r2SCAN+rVV10 gives wurtzite GaN co-doped with Sr (16.7% of cation sites) and Sn (16.7% of cation sites) (stress-free, one quasi-random Ga32Sr8Sn8N48 cell, single domain) (remark: not checked against measurements; the gap is narrow, which makes responses unsure; linear only in small strains) a piezoelectric constant e31 of -0.63 C/m², a piezoelectric constant e15 of -0.34 C/m² and a piezoelectric constant e31,f of a clamped film of -0.75 C/m².